formula; symmetry; case; observed; functional; remark; result
tetragonal LaAgIn₃; I4mm; -; -; r2SCAN+rVV10; -; density of states within about 0.4 eV of the Fermi level 0.309 states/eV per atom
monoclinic SrSbO₂Cl; P2₁/m; -; -; MACE-MPA-0 (machine-learned potential); -; "shear modulus (Hill average) 19.51 GPa; Young's modulus (Hill average) 48.92 GPa; Poisson's ratio (Hill average) 0.254; longitudinal speed of sound in a polycrystal 3.739 km/s; transverse speed of sound in a polycrystal 2.148 km/s; elastic Debye temperature 254.5 K"
hexagonal YAuO₂; P6₃/mmc; -; -; DFT-PBEsol; -; mean electron mass 0.43 m_e
monoclinic NbMoAs₄; P2/m; SL with (m, n) = (1, 1); -; DFT-r2SCAN; -; energy of formation -0.44 eV/atom
AlB2-type NbB₂; P6/mmm; -; formation enthalpy = -246.9 kJ/mol, or -0.853 eV/atom (hexagonal); DFT-PBEsol; -; energy of formation -0.79 eV/atom
tetragonal ScSeF; P4/nmm; -; -; DFT-r2SCAN; -; calculated band gap 0.91 eV
hexagonal AgAu₆In; P-6m2; -; -; DFT (LDA); doubtful: the k-mesh, or the interpolation on it, may be too coarse; density of states within about 0.4 eV of the Fermi level 0.280 states/eV per atom
MnPdAl2; P4/mmm; -; -; BEEF-vdW; -; volume 13.9 Å³/atom
monoclinic Ti₆GeSb; C2/m; SL with (m, n) = (2, 2); -; DFT-HSE06; doubtful: it includes the strain energy of another functional's geometry; energy of formation -0.42 eV/atom
orthorhombic IrPtSi₂; Pmc2₁; SL with (m, n) = (3, 3); -; DFT-r2SCAN; -; volume 14.6 Å³/atom
trigonal Cu₂Al₃; P-3m1; -; -; r2SCAN+SOC; -; density of states within about 0.4 eV of the Fermi level 0.225 states/eV per atom
tetragonal TaSbRh₆; P4/mmm; SL with (m, n) = (2, 2); -; HISS; -; density of states within about 0.4 eV of the Fermi level 0.313 states/eV per atom
orthorhombic HfRhPdAg; Pmmm; -; -; DFT-PBEsol; doubtful: two programs disagree under PBEsol; refractive index at 193 nm 1.229
rhombohedral Zr₃Ta₃Ir₂; R32; -; -; DFT-r2SCAN; -; "lattice constant a 7.465 Å; lattice constant c 9.088 Å; density 13.64 g/cm³; mean distance to the nearest neighbour 2.698 Å; mean distance from Ir to its 12 nearest neighbours 2.945 Å"
trigonal Co₂Al₂Ga; P-3m1; -; -; DFT-PBEsol; -; density of states within about 0.4 eV of the Fermi level 0.746 states/eV per atom
V2RuPt; Pmmm; 3 + 3 superlattice; -; DFT-r2SCAN; -; density of states within about 0.4 eV of the Fermi level 1.076 states/eV per atom
tetragonal MoPdNi₂Ge₂; P4mm; -; -; AM05; doubtful: the average over energy may be far from the value at the Fermi level itself, and can even change the other way; density of states within about 0.4 eV of the Fermi level 0.791 states/eV per atom
orthorhombic MnCu₅; Amm2; -; -; DFT-r2SCAN; not the ground state; "density of states within about 0.4 eV of the Fermi level 0.389 states/eV per atom; spin polarisation near the Fermi level -22.81 %; largest spin moment on one atom 3.963 μB"
orthorhombic WCr₅; Cmmm; -; -; BEEF-vdW; doubtful: it includes the strain energy of another functional's geometry; energy of formation 0.08 eV/atom
trigonal Sr₂MnZnO₂S₂; P3m1; -; -; LDA+U; -; calculated band gap 1.60 eV
rock-salt MgTe; -; -; MgTe (phase not stated): band gap = 3.6 eV; DFT-r2SCAN; -; calculated band gap 0.96 eV
tetragonal HfPd; P4/nmm; -; -; DFT-HSE06; -; calculated band gap 0.00 eV
tetragonal CaLaTe₂; P4/mmm; -; -; DFT-r2SCAN; -; density of states within about 0.4 eV of the Fermi level 0.421 states/eV per atom
monoclinic CoNiAlSi₂; P2/m; SL with (m, n) = (1, 1); -; DFT-r2SCAN; -; "mean distance from Co to its 11 nearest neighbours 2.460 Å; mean distance from Ni to its 11 nearest neighbours 2.474 Å"